DFT results

According to r2SCAN+U, cubic Al2Mn3Si3O12 (space group Ia-3d) has a formation enthalpy of -2.90 eV atom⁻¹. In the lab, Al2Mn3Si3O12 (Ia-3d) shows a formation enthalpy of -5693.6 kJ/mol (spessartine, 298 K).
At the vdW-DF3-opt2 level, tetragonal Cr5B3 (space group I4/mcm) shows a formation enthalpy of -0.42 eV atom⁻¹. In experiments on Cr5B3 (I4/mcm), the formation enthalpy is -248.9 kJ/mol (tetragonal, 298 K).